Calculated properties

Compound	Space group	Functional	Heat of formation [eV/atom]
SbB5As4O20	I-4, No. 82	r2SCAN+rVV10	-1.8
PbBi2HgTe4	P3m1, No. 156	r2SCAN+rVV10	-0.3
HfVGe	I4/mmm	r²SCAN	-0.7
Na3CaW4O7N5	P1, No. 1	r2SCAN+rVV10	-1.7
AcAgPb	P6_3mc, No. 186	r²SCAN	-0.6
CaPbO3	Ima2	r²SCAN	-1.9
RbSb3O4I2	P1, No. 1	r²SCAN	-1.3
RbPt2B2	C2/m	r²SCAN	-0.4
LiZnI7	P1	r²SCAN	-0.5
LiSb3O8	P21/c	r²SCAN	-1.7
KNa2Al3F12	C2	r²SCAN	-3.6
Lu3IrSiTe2	R3m, No. 160	r²SCAN	-1.3